DFT results

orthorhombic copper vanadium oxide Cu3VO6 (#36); r²SCAN; max. phonon frequency: 973 cm^-1; zone-center wavenumber ν_LO of the highest longitudinal mode: 973 cm^-1; ⟨ω_ph⟩: 370 cm^-1; Debye temp. (from avg. phonon frequency): 710 K; largest gap in the vibrational density of states (VDOS): 114 cm^-1; ZPE: 68.8 meV atom⁻¹
DyMoB4 (Pbam); r²SCAN; max. phonon frequency: 886 cm^-1; ⟨ω_ph⟩: 471 cm^-1; Debye temp. (from avg. phonon frequency): 904 K; largest gap in the vibrational density of states (VDOS): 59 cm^-1; ZPE: 87.6 meV atom⁻¹; isochoric specific heat capacity (298 K): 0.323 J/(g K)
trigonal MgMnTeO6 (#163); r2SCAN+U; max. phonon frequency: 733 cm^-1; ⟨ω_ph⟩: 426 cm^-1; Debye temp. (from avg. phonon frequency): 817 K; largest gap in the vibrational density of states (VDOS): 54 cm^-1; ZPE: 79.2 meV atom⁻¹; isochoric specific heat capacity (298 K): 0.519 J/(g K)
hexagonal Sc5Sn3 intermetallic (#193); r²SCAN; max. phonon frequency: 281 cm^-1; ⟨ω_ph⟩: 160 cm^-1; Debye temp. (from avg. phonon frequency): 306 K; largest gap in the vibrational density of states (VDOS): 8 cm^-1; ZPE: 29.7 meV atom⁻¹; isochoric specific heat capacity (298 K): 0.325 J/(g K)
LaInO (P4/nmm); r²SCAN; max. phonon frequency: 511 cm^-1
Mg4MnTe4S (I-4); r2SCAN+rVV10; max. phonon frequency: 344 cm^-1; zone-center wavenumber ν_LO of the highest longitudinal mode: 342 cm^-1; ⟨ω_ph⟩: 170 cm^-1; Debye temp. (from avg. phonon frequency): 326 K; largest gap in the vibrational density of states (VDOS): 31 cm^-1; ZPE: 31.6 meV atom⁻¹
cubic NiP2 (Pa-3); r²SCAN (remark: may be too low, without LO-TO splitting); max. phonon frequency: 507 cm^-1
orthorhombic Hg2CdSe2S (#36); r2SCAN+rVV10 (remark: may be too low, without LO-TO splitting); max. phonon frequency: 280 cm^-1
rhombohedral sodium barium protactinium oxide NaBa3PaO6 (#167); r²SCAN; max. phonon frequency: 661 cm^-1; ⟨ω_ph⟩: 223 cm^-1; Debye temp. (from avg. phonon frequency): 428 K; largest gap in the vibrational density of states (VDOS): 66 cm^-1; ZPE: 41.5 meV atom⁻¹; isochoric specific heat capacity (298 K): 0.319 J/(g K)
monoclinic calcium manganese rhodium oxide Ca2MnRhO6 (#11); r2SCAN+U (remark: may be too low, without LO-TO splitting); max. phonon frequency: 638 cm^-1
orthorhombic Cs2TiOF4 (#63); r²SCAN; max. phonon frequency: 970 cm^-1; zone-center wavenumber ν_LO of the highest longitudinal mode: 970 cm^-1; ⟨ω_ph⟩: 233 cm^-1; Debye temp. (from avg. phonon frequency): 447 K; largest gap in the vibrational density of states (VDOS): 306 cm^-1; ZPE: 43.4 meV atom⁻¹
rhombohedral calcium palladium oxide Ca4PdO6 (#167); r²SCAN; max. phonon frequency: 637 cm^-1; zone-center wavenumber ν_LO of the highest longitudinal mode: 637 cm^-1; ⟨ω_ph⟩: 319 cm^-1; Debye temp. (from avg. phonon frequency): 611 K; largest gap in the vibrational density of states (VDOS): 14 cm^-1; ZPE: 59.2 meV atom⁻¹
tetragonal lanthanum molybdenum oxide La2MoO6 (#142); r²SCAN; max. phonon frequency: 916 cm^-1; ⟨ω_ph⟩: 333 cm^-1; Debye temp. (from avg. phonon frequency): 638 K; largest gap in the vibrational density of states (VDOS): 221 cm^-1; ZPE: 61.8 meV atom⁻¹; isochoric specific heat capacity (298 K): 0.376 J/(g K)
monoclinic Cs2KBP2 (#12); r2SCAN+rVV10; max. phonon frequency: 1162 cm^-1; zone-center wavenumber ν_LO of the highest longitudinal mode: 1162 cm^-1; ⟨ω_ph⟩: 199 cm^-1; Debye temp. (from avg. phonon frequency): 381 K; largest gap in the vibrational density of states (VDOS): 626 cm^-1; ZPE: 37.0 meV atom⁻¹
orthorhombic BaZnOSe (#63); r²SCAN; max. phonon frequency: 625 cm^-1; zone-center wavenumber ν_LO of the highest longitudinal mode: 625 cm^-1; ⟨ω_ph⟩: 177 cm^-1; Debye temp. (from avg. phonon frequency): 340 K; largest gap in the vibrational density of states (VDOS): 154 cm^-1; ZPE: 33.0 meV atom⁻¹
rhombohedral palladium tin fluoride PdSnF6 (#148); r²SCAN; max. phonon frequency: 621 cm^-1; zone-center wavenumber ν_LO of the highest longitudinal mode: 620 cm^-1; ⟨ω_ph⟩: 273 cm^-1; Debye temp. (from avg. phonon frequency): 524 K; largest gap in the vibrational density of states (VDOS): 122 cm^-1; ZPE: 50.8 meV atom⁻¹